{"compound": "Ga2KRbO4", "space_group": "Pbca, no. 61", "method": "r2SCAN+rVV10", "heat of formation [eV per atom]": -2.06}
{"compound": "Cu2LaO4", "space_group": "Ima2, no. 46", "method": "r2SCAN+U", "theoretical density [g/cm^3]": 5.92}
{"compound": "Co9Al7", "space_group": "Pm-3m", "method": "r2SCAN, with independent particles", "film extinction coefficient at 248 nm": 1.69, "refractive index n of the film at 248 nm": 2.55}
{"compound": "CoNiAgO4", "space_group": "P21, no. 4", "method": "HSEsol", "heat of formation [eV per atom]": -0.90}
{"compound": "NiFe2", "space_group": "Cmcm, no. 63", "method": "r2SCAN", "theoretical density [g/cm^3]": 8.15, "energy above the convex hull of competing phases [meV per atom]": 37, "cohesive energy E_c [eV per atom]": 4.70, "DOS at the Fermi level [per eV per atom]": 0.41}
{"compound": "LiMgAlF6", "space_group": "P-31c", "method": "DD-r2SCANH", "offset of the lowest direct gap above the band gap computed with DD-r²SCANH [eV]": 0.00}
{"compound": "LaAuTe", "space_group": "Pnma", "method": "PBEsol", "heat of formation [eV per atom]": -1.11}
{"compound": "KNaGa2BiSb7", "space_group": "Pmn21", "method": "r2SCAN+rVV10", "bulk modulus B [GPa]": 26}
{"compound": "ErOI", "space_group": "P4/ncc, no. 130", "method": "r2SCAN+rVV10", "remark": "4f moments left out", "net magnetic moment μ [μ_B/atom]": 0.00}
{"compound": "Li3Ti3Ta2Co5Ge5", "space_group": "C2", "method": "HSE06", "computed min. direct gap [eV]": 1.87}
{"compound": "SnZr2MgSe6", "space_group": "R3, no. 146", "method": "r2SCAN+rVV10", "volume per atom [Å³/atom]": 25.5}
{"compound": "SnCu5", "space_group": "F-43m, no. 216", "method": "r2SCAN", "bulk modulus B [GPa]": 133}
{"compound": "LiNbO3-type zinc metagermanate", "space_group": "R3c, no. 161", "method": "r2SCAN", "computed min. direct gap [eV]": 2.45}
{"compound": "CoPaGe", "space_group": "Pnma, no. 62", "method": "AMSET without the carriers' screening of phonons (r2SCAN's bands fitted to HSE06's, with spin-orbit coupling)", "relative contribution of polar optical phonons to hole scattering in the pure crystal at 900 K [%]": 93, "best-to-worst-axis S²σ ratio at 900 K from AMSET, at the hole concentration that maximises the best-axis S²σ": 2.6, "doping-optimised p-type AMSET power factor along the most favourable axis at 900 K [μW/(cm K²)]": 64.7, "p-type conductivity at p = 10¹⁹ cm⁻³ and 900 K (AMSET) [S/cm]": 126, "AMSET carrier mobility at a p-type doping level of 10¹⁹ cm⁻³ and T = 900 K [cm²/(V s)]": 18}
{"compound": "hafnium oxysulfide", "space_group": "P213, no. 198", "method": "HSE06", "net magnetic moment μ [μ_B/atom]": 0.00}
{"compound": "ZrF4·3H2O", "space_group": "P-1, no. 2", "system": "(101)-oriented surface", "method": "r2SCAN+rVV10", "specific surface energy [J/m^2]": 0.34}
{"compound": "VSnF8", "space_group": "Pmna, no. 53", "method": "r2SCAN+U+rVV10", "heat of formation [eV per atom]": -2.79}
{"compound": "Pt7I8Br6", "space_group": "Pnnm, no. 58", "method": "HSE06", "computed min. direct gap [eV]": 2.16, "computed E_g^SOC [eV]": 2.04}
{"compound": "ZnLuRbF6", "space_group": "Imma, no. 74", "method": "PBE0", "heat of formation [eV per atom]": -3.35}
{"compound": "Be3Ni4Li", "space_group": "Im-3m, no. 229", "method": "r2SCAN", "shear modulus [GPa]": 113, "elastic modulus [GPa]": 278}
{"compound": "CaLaBC2", "space_group": "I4mm", "method": "r2SCAN", "computed band gap E_g [eV]": 0.00}
{"compound": "GaSe3", "space_group": "P-1", "method": "HSE06", "heat of formation [eV per atom]": -0.41}
{"compound": "iron(II) molybdate", "space_group": "P-1, no. 2", "method": "r2SCAN+U", "maximum atomic magnetic moment μ_max [μB]": 3.39, "saturation magnetization [T]": 0.00, "energetic preference for ferromagnetism over the lowest-lying alternative ordering [meV per magnetic atom]": -8}
{"compound": "strontium metaborate", "space_group": "P63/mcm, no. 193", "method": "r2SCAN+rVV10", "computed band gap E_g [eV]": 4.67}
{"compound": "Al5Zr2Si", "space_group": "P-4m2, no. 115", "method": "r2SCAN", "bulk modulus B [GPa]": 114}
{"compound": "GaAsHI", "space_group": "Pmn21, no. 31", "method": "HSE06+D3", "volume per atom [Å³/atom]": 24.1}
{"compound": "RhLaC", "space_group": "P42/mmc, no. 131", "system": "(102)-oriented surface", "method": "r2SCAN", "specific surface energy [J/m^2]": 1.21}
{"compound": "BiSnRb", "space_group": "P63mc, no. 186", "method": "r2SCAN", "phononic thermal conductivity κ_ph parallel to the crystallographic a axis at 300 K from the BTE at the r2SCAN level [W m-1 K-1]": 1.61, "κ_L along b at 300 K (r2SCAN, phonon BTE) [W m-1 K-1]": 1.61, "phonon thermal conductivity along the c axis at 300 K from r2SCAN Boltzmann transport calculations [W m-1 K-1]": 1.13, "phonon mean free path at 50% cumulative lattice thermal conductivity at 300 K (BTE, r2SCAN) [nm]": 19.2, "direction-averaged phonon thermal conductivity of the isotopically pure crystal at 300 K from the Boltzmann transport equation with r2SCAN [W m-1 K-1]": 1.46, "r2SCAN BTE 4ph share of heat-carrying phonon scattering at T = 300 K [%]": 14.8}
{"compound": "Al4GaAs5", "space_group": "P3m1, no. 156", "system": "temperature: 300, grain: 1000", "method": "Boltzmann equation in r2SCAN+rVV10", "mean κ_lat at T = 300 K obtained by solving the phonon Boltzmann equation with r2SCAN force constants [W m-1 K-1]": 45.59, "300 K lattice thermal conductivity (LTC) in the lowest-κ direction from r2SCAN Boltzmann transport calculations [W m-1 K-1]": 29.22, "ratio of κ_L in the most conductive direction to that in the least conductive at 300 K (Boltzmann transport, r²SCAN)": 1.84, "⟨Γ/ω⟩ (phonon BTE, r2SCAN, 300 K) [%]": 0.30, "coherence fraction κ_C/(κ_P + κ_C) at 300 K from r2SCAN BTE calculations [%]": 0.17, "average lattice thermal conductivity at 300 K for a grain size of 1000 nm (BTE, r2SCAN) [W m-1 K-1]": 33.40}
{"compound": "SrGe2Br6", "space_group": "Pa-3", "method": "HSE06", "heat of formation [eV per atom]": -1.13}
{"compound": "BiCu", "space_group": "Pmma, no. 51", "method": "G0W0@r2SCAN", "τ_e at 2 eV (G₀W₀) [fs]": 13.1, "electron λ_inel (2 eV, G₀W₀) [nm]": 13.5, "electron λ_inel (5 eV, G₀W₀) [nm]": 2.1, "quasihole lifetime at 2 eV from one-shot GW [fs]": 13.1, "hole IMFP at 2 eV (G0W0) [nm]": 2.7}
{"compound": "GaInTl2Te4", "space_group": "P42/mcm, no. 132", "method": "strained cells' stresses (r2SCAN+rVV10)", "longitudinal elastic modulus (AMSET input) [GPa]": 50}